amorphous phase of InGaZnO₄ (270 K/ps quench), O atom (of a hydroxyl; neighbours Zn at 2.09 Å (which has 4 O), In at 2.28 Å (6 O), In at 2.52 Å (6 O); H at 0.977 Å; 0.98 Å from the defect) at interstitial H (charge +1; as a hydroxyl; nearest metals Zn at 2.4 Å, Zn at 2.6 Å, In at 2.7 Å, Ga at 3.0 Å and In at 3.0 Å)
functional: r2SCAN
remark: such values missed their lab check; a learned potential made the glass; includes a lasting rearrangement of the glass; the sign means little, as η is near 1
quadrupole coupling C_Q of ¹⁷O: -4.94 MHz
field-gradient asymmetry η: 0.92